First-principles data

formula, symmetry, case, method, remark, result
monoclinic FeCo2NiB4, "Pm, #6", "Ru incorporated on the Fe sublattice, site fraction 1/4", GGA-PBEsol, -, density of states N(E) averaged over approximately EF ± 0.4 eV 0.375 states/eV per atom
tetragonal Ti4Pd, "I4/mmm, #139", -, r²SCAN, -, unit-cell edge length a 3.087 Å; c-axis lattice parameter 17.29 Å
CaZnTeO5, C2/c, "(110) surface, 10.1 Å film", BEEF-vdW, doubtful: it includes the strain energy of another functional's geometry, specific surface energy 0.73 J/m²
tetragonal RhAuCu2(110) slab, "P4/mmm, #123", 3.9 Å thick film, GGA-PBEsol, -, density of states N(E) averaged over approximately EF ± 0.2 eV 1.574 states/eV per atom
monoclinic ZrPtSe4, "C2/m, #12", "neutral Pt self-interstitial, 36-site supercell", r2SCAN+D3(BJ), -, largest displacement of a host atom 0.267 Å
monoclinic Ni4ZnO5(100) slab, "C2/m, #12", 12.8 Å thick film, HSE, not the ground state; doubtful: it includes the strain energy of another functional's geometry, specific surface energy 3.38 J/m²
rhombohedral In3Te4, "R-3m, #166", "B incorporated on the Te sublattice (3-fold site), site fraction 1/16", r2SCAN+rVV10, doubtful, density of states N(E) averaged over approximately EF ± 0.4 eV 0.214 states/eV per atom
portlandite (CaH2O2), -, "neutral Li at an interstitial site, 70-atom supercell, referenced to the pure elements", r²SCAN, -, ΔEf 1.14 eV
triclinic CuAuB2S4, "P1, #1", -, GGA-PBEsol, -, hole effective mass (harmonic mean over directions) 1.369 m₀; modulus of rigidity (Hill average) 37.72 GPa; isotropic Young's modulus in the Voigt–Reuss–Hill (VRH) scheme 95.82 GPa; maximum zone-centre vibrational frequency of the computational cell 857.0 cm^-1; enthalpy of mixing ΔH_mix from the P21 end members CuBS2 and AuBS2 10.00 meV per atom; ν (Hill average) 0.270
YB, R-3m, "neutral Y vacancy, 28-atom cell", r²SCAN, -, average outward displacement of the defect's nearest neighbors 0.025 Å; largest displacement of a host atom 0.071 Å
ScInGaN3, C2/m, "neutral H interstitial, 24-atom cell, from the pure elements", LAK, doubtful: it includes the strain energy of another functional's geometry, ΔEf 2.40 eV
monoclinic LaY3Hf2Zr2O14, "C2/m, #12", -, r²SCAN, -, enthalpy of mixing ΔH_mix from the R-3m end members LaY3Hf4O14 and LaY3Zr4O14 -0.045 meV per atom
hR24-tungsten triboride, "R-3m, #166", "P incorporated on the B sublattice, site fraction 1/24", PET-MAD-S 1.6 (machine-learned potential), -, substitution energy E_sub 2.86 eV
rhombohedral Sn4SbP2(10-11) slab, "R-3m, #166", 10.5 Å thick film, HISS, -, density of states N(E) averaged over approximately EF ± 0.2 eV 0.278 states/eV per atom
trigonal RbMgIrCl6(11-20) slab, "P312, #149", 6.3 Å thick film, GGA-PBEsol, -, electron affinity 5.38 eV
MgZn3S3Se, P3m1, "(11-20) surface, 5.8 Å film", HSE, -, average nearest-neighbor distance 2.318 Å; film thickness measured between the outermost atomic centers 4.370 Å; minimum interatomic distance 2.250 Å
trigonal Pd2Cu7(11-20) slab, "P-31m, #162", 9.0 Å thick film, r²SCAN, -, work function Φ 4.66 eV
orthorhombic ordered In0.2Al0.8Sb, "Imm2, #44", -, GW (G0W0@r2SCAN), -, optical absorption threshold at 10 per micron 2.528 eV; power reflection coefficient at 589 nm 34.87 %; real refractive index (589 nm) 3.882; extinction coefficient at 589 nm 0.087; real refractive index (193 nm) 0.938; extinction coefficient at 193 nm 2.455
orthorhombic La3Pt3InSn2, "Amm2, #38", -, HSE12s, -, volume per atom 23.7 Å^3/atom
tetragonal MgRuGa, "I4mm, #107", -, HSEsol+SOC, -, calculated E_gap 0.00 eV
tetragonal Mg5LaAg4, "P4/mmm, #123", -, HSE, -, calculated E_gap 0.00 eV
trigonal ScGaAl2O6(10-10) slab, "P-3m1, #164", 8.2 Å thick film, MACE-MPA-0 (machine-learned potential), -, specific surface energy 1.04 J/m²
MnPt6Ni5, P2/m, -, HISS, -, calculated E_gap 0.00 eV
hexagonal Ti4GeC2Bi, "P-6m2, #187", -, r²SCAN, -, density of states N(E) averaged over approximately EF ± 0.2 eV 0.549 states/eV per atom